DFT results

HSE12 run on Ti4SiC2Sb (P-6m2) finished: density of states within about 0.2 eV of the Fermi level = 0.373 states/eV per atom
HSE06 hybrid DFT run on YSc8 (I4/mmm) finished: density of states within about 0.2 eV of the Fermi level = 1.443 states/eV per atom
HSE06 hybrid DFT run on Rh3Cr (Pm-3m, #221) finished: density of states within about 0.2 eV of the Fermi level = 0.688 states/eV per atom, spin polarisation near the Fermi level = 20.77 %, largest spin moment on one atom = 3.212 μB
HISS+SOC run on RuRhZnSn (F-43m) finished: density of states within about 0.2 eV of the Fermi level = 0.214 states/eV per atom, mean Fermi velocity = 10.38 10⁵ m/s